{"formula": "AlB2-type TiB2", "sg": "P6/mmm", "xc": "r2SCAN meta-GGA", "density of states N(E) averaged over approximately EF ± 0.4 eV [states/eV per atom]": 0.135, "orientationally averaged unscreened plasma frequency [eV]": 3.711, "Drude ħω_p (ab-plane component) [eV]": 3.805, "mean ρ0 × λ over crystal directions [10⁻¹⁶ Ω m²]": 22.74, "product of resistivity and electron mean free path in the ab plane [10⁻¹⁶ Ω m²]": 20.87, "ρλ along the c-axis [10⁻¹⁶ Ω m²]": 27.69}
{"formula": "ordered Y2Hf0.5Zr0.5N3", "sg": "C2/m", "case": "(001) biaxial strain, ε = -3.6%", "xc": "DFT (PBEsol)", "density of states N(E) averaged over approximately EF ± 0.4 eV [states/eV per atom]": 0.183, "energy relative to the unstrained structure [meV atom⁻¹]": 50.12, "direction-averaged in-plane stress σip (positive for tension) [GPa]": -17.70}
{"formula": "ordered Sn0.25Ge0.75Pb2", "sg": "P3m1", "xc": "TASK", "density of states N(E) averaged over approximately EF ± 0.4 eV [states/eV per atom]": 0.201}
{"formula": "Sc4HfTiIr6", "sg": "C2/m", "case": "+1% biaxial strain in the (100) plane", "xc": "HSEsol", "density of states N(E) averaged over approximately EF ± 0.4 eV [states/eV per atom]": 0.254, "energy relative to the unstrained structure [meV atom⁻¹]": 3.952, "direction-averaged in-plane stress σip (positive for tension) [GPa]": 3.835}